DFT results

| Formula | Space group | Case | Functional | Remark | Result |
|---|---|---|---|---|---|
| gas-phase dissociative attachment (e + SnH2(SiH3) → SiH3 + SnH2⁻) | - | - | ωB97M-V//ωB97X-D3(BJ) | not checked against measurements | thermochemical threshold energy at 0 K 0.61 eV |
| non-crystalline In-Ga oxide of metal composition In:Ga = 1:1 | - | O atom (neighbours Ga at 1.84 Å (which has 4 O), Ga at 1.92 Å (4 O), In at 2.09 Å (5 O); 2.4 Å from the defect) at an O vacancy (charge +2; the missing O was bonded to 2 In and 1 Ga; nearest metals In at 2.2 Å, In at 2.2 Å, Ga at 2.3 Å, Ga at 3.5 Å and Ga at 3.5 Å) | r2SCAN | such values missed their lab check; a learned potential made the glass | quadrupole coupling C_Q of ¹⁷O 6.34 MHz; field-gradient asymmetry η 0.36 |
| aqueous-phase [AlBr(H2O)5]2+ | - | octahedral structure, 2S + 1 = 1 | ωB97M-V/SMD//B3LYP-D4 with no outer waters | - | intrinsic atomic orbital charge on Al 1.37 e; intrinsic atomic orbital charge on the Br ligand -0.50 e; mean intrinsic atomic orbital charge per water ligand 0.23 e; intrinsic atomic orbital charge on the most positive H 0.460 e |
| the gas-phase dissociative electron attachment e⁻ + SnMe3(O2CH) → SnMe2(O2CH) + CH3⁻ | - | - | B2GP-PLYP-D3(BJ)//ωB97X-D3(BJ) | not checked against measurements | thermochemical threshold energy at 0 K 2.98 eV |
| GeO2 (amorphous) | - | reaction Ge-O + H2O → Ge-OH + H-O of one molecule with one Ge-O bond, site selected as typical, Ge–O distance 1.75 Å, first shell of 4 O for the attacked Ge and 2 Ge for the leaving O, Ge–O–Ge = 132° | rev-vdW-DF2 on r2SCAN+rVV10 geometries | the same calculation in r2SCAN+rVV10 missed its lab check on reaction energies; a learned potential made the glass; the attacked bond doesn't fully break | reaction energy (from the free gas and the empty glass, negative if favourable) 0.23 eV |
| Al2O3(0001) (α phase, clean surface) | - | ordered monolayer of the amine C6H7N (R-NH2 → RNH2*, R = phenyl) | rev-vdW-DF2 | this kind of calculation missed its lab check | packing density with the lowest energy per molecule (out of 2.56, 3.41 and 5.11) 2.56 molecules/nm² |
| Si | Fd-3m | in biaxial tension in (100), equal strains in the plane, free along its normal | PBEsol | - | mean in-plane true stress (at 12% biaxial strain) 12.6 GPa; mean in-plane true stress (at 14% biaxial strain) 13.1 GPa; mean in-plane true stress (at 14.5% biaxial strain) 13.1 GPa; mean in-plane true stress (at 15% biaxial strain) 13.0 GPa; mean in-plane true stress (at 15.5% biaxial strain) 12.9 GPa; mean in-plane true stress (at 16% biaxial strain) 12.4 GPa |
| gas-phase dissociation Zn(acac) → Zn + acac | - | acac: acetylacetonato | r2SCAN-D4//ωB97X-D3(BJ) | not checked against measurements | bond dissociation energy at 0 K 1.87 eV |
| gaseous BCl2(AsH3) | - | name: (arsine)dichloroboron | binary-encounter-Bethe (BEB) theory on Hartree-Fock orbitals with an ωB97M-V threshold | not checked against measurements | electron-impact ionization rate coefficient (Maxwellian electrons, kT = 2 eV) 9.9e-16 m³/s; electron-impact ionization rate coefficient (Maxwellian electrons, kT = 3 eV) 4.9e-15 m³/s; electron-impact ionization rate coefficient (Maxwellian electrons, kT = 5 eV) 2.4e-14 m³/s; electron-impact ionization rate coefficient (Maxwellian electrons, kT = 10 eV) 1.1e-13 m³/s |
| Cl substituting for Co at the coincidence interface of Si-terminated CoSi2(111) with Si-terminated 3C-SiC(111) | - | solute coverage 1 atom per 1.10 nm², 9:13 coincidence cell, 13.9° rotation, SiC strained 1.5% and 1.5% | r2SCAN | not checked against measurements; an idealized interface, with no sites tried inside the SiC; a lower, rearranged form isn't counted | segregation energy from a substitutional site in bulk CoSi2 (negative if bound) (most stable site) -0.83 eV |
| NH3 adsorbed on 4H-SiC(0001), with one H on each top Si atom | - | coverage 1.02 per nm², intact | r2SCAN+rVV10 | not checked against measurements | adsorption energy (negative if bound) -0.10 eV |
| bare Ru(0001) | - | reaction Ru(tmm)(CO)3 → Ru(tmm)(CO)2* + CO* (Ru(tmm)(CO)3 = tricarbonyl(trimethylenemethane)ruthenium) at a full inhibitor layer of trichloro(propyl)silane (bound by Si(nPr)Cl3 → SiC3H7Cl* + 2 Cl*; 1.3 per nm²), 1.57 nm² cell | r2SCAN+rVV10 | not checked against measurements; a higher saddle may lie on the way; the inhibitors move aside, over an unknown barrier | transition-state energy (relative to the separated reactants) -3.23 eV; shift of the transition-state energy by the inhibitor (inhibited less uninhibited surface, each at its best site) 0.71 eV |
| a-InGaZnO4 | - | In atom (bonded to 5 O; 3.04 Å from the defect) at interstitial H (charge +1; as a hydroxyl; nearest metals Ga at 2.4 Å, In at 2.5 Å, In at 2.7 Å, In at 2.9 Å and In at 3.0 Å) | LAK on r2SCAN geometries | such values missed their lab check, which had only other elements; a learned potential made the glass; the sign means little, as η is near 1 | quadrupole coupling C_Q of ¹¹⁵In -158 MHz |
| amorphous SiO2 surface with an OH density of 4.1 nm⁻² | - | reaction [C2H3O2]* + Ru(C6H6)(chd) → [C2H3O2]Ru(C6H6)* + chd (Ru(C6H6)(chd) = (benzene)(1,3-cyclohexadiene)ruthenium) at a full inhibitor layer of acetic acid (bound by AcOH + OH* → C2H3O2* + H2O; 3.4 per nm²), 1.45 nm² periodic slab, gas held at 10 Pa | transition-state theory on HSE06-D3(BJ)//r2SCAN+rVV10 | not checked against measurements; from a constrained structure, not a true saddle; one patch of a glass that a learned potential made; the products lie above the transition state; the slab has a lower form; with estimated vibrations | log10 of the net rate per site in s⁻¹, ignoring competing reactions (150 °C) -30.8; log10 of the net rate per site in s⁻¹, ignoring competing reactions (250 °C) -25.2; log10 of the net rate per site in s⁻¹, ignoring competing reactions (350 °C) -21.4 |
| wurtzite gallium nitride | P63mc | iron on the gallium site, charge state 0, 5 unpaired spins, defect concentration 1e20 cm⁻³, isotropic average | r2SCAN + T-matrix and Boltzmann transport | this method missed its lab check; leaves out scattering by the defect's spin or reorientation | lattice thermal conductivity at 200 K 350 W/(m K); lattice thermal conductivity at 400 K 158 W/(m K); lattice thermal conductivity at 600 K 101 W/(m K) |
| an interstitial O2 molecule in amorphous In-Ga-Zn oxide (In:Ga:Zn = 5:1:6) | - | at a site beside a void where it rests at charge 0 as a triplet O2 molecule, with O bonded to Zn at 2.33 Å, and O bonded to In at 2.56 Å, Fermi level at the conduction band minimum, against O2 gas | HSE06 (relaxed in HSE06) | a learned potential made the glass; not checked against measurements, and a related check on crystals missed; without dispersion; one site in one model; includes a lasting rearrangement of the glass | formation energy (charge -1) 0.75 eV |
| the gas-phase reaction TaF5 → TaF4 + F | - | - | rev-vdW-DF2//PBE0-D3(BJ) | - | reaction enthalpy at 298 K 603.1 kJ/mol |
| gas-phase dissociation LaH(vinyl)2⁺ (rearranged) → La(vinyl)2 + H⁺ | - | - | ωB97M-V//ωB97X-D3(BJ) | not checked against measurements | dissociation energy at 0 K 11.48 eV |
| niobium arsenide (NbAs) | I41md | unsupported (100) film with a thickness of 0.69 nm, made, 4-monolayer film, J ∥ [001], 300 K | RPBE on rescaled r2SCAN geometries | not checked against measurements; a slightly lower magnetic state may exist | ballistic conductance per width (Fermi level shifted by -0.2 eV) 0.998 G₀/nm; ballistic conductance per width (Fermi level shifted by -0.1 eV) 1.34 G₀/nm; ballistic conductance per width (Fermi level shifted by +0.1 eV) 2.21 G₀/nm; ballistic conductance per width (Fermi level shifted by +0.2 eV) 2.44 G₀/nm |
| NiSi2 | Fm-3m | free-standing 1.24 nm thick (111) film, 12 atomic layers, both faces Si-terminated and cut 0.78 Å above the next Ni layer | PBEsol on rescaled r2SCAN geometries | not checked against measurements | excess energy over the bulk crystal (0 K) 0.160 eV/atom; excess energy per nominal surface area (0 K) 1.22 J/m² |
| gas-phase reaction GaEt3(thf) → GaEt3 + THF | - | thf: tetrahydrofuran | ωB97M-V//PBE0-D3(BJ) | this method missed its lab check | bond dissociation enthalpy at 298 K 62.4 kJ/mol; Gibbs energy of reaction at 298 K and 1 bar 12 kJ/mol; Gibbs energy of reaction at 500 K and 1 bar -23 kJ/mol; Gibbs energy of reaction at 700 K and 1 bar -57 kJ/mol |
| amorphous In-Ga-Zn oxide (In:Ga:Zn = 10:1:1) | - | O atom (bonded to 4 In at 2.10 to 2.43 Å), defect-free, quenched sample 3 | LAK on r2SCAN geometries | such values missed their lab check; a learned potential made the glass; the sign means little, as η is near 1 | quadrupole coupling C_Q of ¹⁷O -2.47 MHz |
| rutile TiO2 supercell (16 formula units) containing 1 oxygen vacancy and 2 Al substituting for Ti | - | lowest arrangement found, (110) film strained 50% of the way to the lattice of MoO2, space group Cm, the ideal rutile cell's axes a ≤ b, single domain at 0 K and fixed strain | LDA | the same calculation in r2SCAN+rVV10 missed its lab check; the rutile cell can't hold a distortion that may lower it; for one orientation of the dopants; the cell is polar, so this may be a frozen ferroelectric's response; r2SCAN+rVV10 missed a lab check of how strain shifts anatase's soft mode; undoped rutile TiO2 comes out much too soft | polarization induced by 1 MV/cm (normal to the film, in the softer sense) 4.59 μC/cm²; energy density stored at 1 MV/cm (normal to the film, in the softer sense) 2.26 J/cm³ |
| bulk ZrF4 | C2/c | etch reaction ZrF4(s) + PMe3(g) → ZrF4(PMe3)(g) | ωB97M-V//r2SCAN+rVV10 | only r2SCAN+rVV10 has a lab check's verdict | overall reaction energy per atom removed 1.76 eV |